Simulation summary

## amorphous InGaZnO4 with a surface OH density of 6.9 nm⁻², Ti atom (in Cl2HOTi; bonded to O and 2 Cl, and to 2 O of the surface) of the adsorbed product of the step O-TiCl3* + H2O → O-TiCl2(OH)* + HCl (earlier: TiCl4 binds at O-H and loses Cl as HCl), coverage 0.86 per nm²
PBEsol ΔSCF on r2SCAN+rVV10 geometries results
remark: not checked against measurements; one small patch, and a learned potential made the glass; the surface is metastable, as it has a lower form; the product may have lower forms; less sure, as electrons probably drifted into a level that the hole pulls down; less sure for a transition metal in a compound
core-level Ti 2p3/2 binding-energy shift (relative to Ti bonded to 4 Cl in gaseous TiCl4): -2.29 eV